DFT results

VSi₂ (vanadium disilicide) (P6₂22, hexagonal), O diffusing interstitially by RPBE on rescaled r²SCAN geometries (remark: not checked against measurements; a lower path may have been missed) -> activation barrier for 3D migration neglecting zero-point vibrational energy 0.64 eV, 3D diffusion barrier with r2SCAN zero-point correction 0.61 eV
RhSi (rhodium monosilicide) (Pnma, orthorhombic), Be diffusing interstitially, lattice parameters b < a < c by r²SCAN -> Bader charge on Be in the most stable configuration 1.60 e, local magnetic moment on Be in the most stable configuration 0 Bohr magnetons, ground-state relaxation volume 7.1 Å³, minimum Be-Si distance in the ground state 2.14 Å, minimum Be-Rh distance in the ground state 2.29 Å
hydroxylated α-cristobalite SiO₂(101) (single silanols, 4.9 OH/nm²), Al atom (in C4H10AlO3; bonded to 2 C, and to 2 O of the surface) of the adsorbed product of the step O-AlEt2* + O3 → O-AlEt(CH2CH2-OOOH)* (earlier: AlEt3 monomer binds at O-H and loses Et as C2H6), surface concentration Γ = 0.61 nm⁻² by r²SCAN ΔSCF on r²SCAN+rVV10 geometries (remark: not checked against measurements; the product may have lower forms) -> ΔEB(Al 2p3/2) vs. gas-phase Al(C2H5)3 (Al bonded to 3 C) 0.15 eV, initial-state part of the Al 2p3/2 shift (relative to Al bonded to 3 C in gaseous AlEt3) 0.75 eV, final-state (screening) part of the Al 2p3/2 shift (relative to Al bonded to 3 C in gaseous AlEt3) -0.60 eV
a-GaZnO (Ga:Zn = 1:5), Zn atom (bonded to 4 O; 2.63 Å from the defect) at interstitial H (charge -1; as a hydroxyl; nearest metals Zn at 2.5 Å, Zn at 2.5 Å, Zn at 2.6 Å, Zn at 2.6 Å and Zn at 2.9 Å) by r²SCAN (remark: not checked against measurements; a learned potential made the glass; it may ionize in a larger cell; metals trap two of the electrons, and in HSE06 such forms are almost never as stable as charge +1; includes a lasting rearrangement of the glass; without the cell's charged background, about 0.2 eV higher per unit of positive charge; with the core hole its sign may differ) -> initial-state Zn 1s core-level shift (CLS) from the mean Zn binding energy in the defect-free film 0.38 eV, initial-state Zn 1s core-level shift (CLS) from the same atom's binding energy in the pristine structure 0.06 eV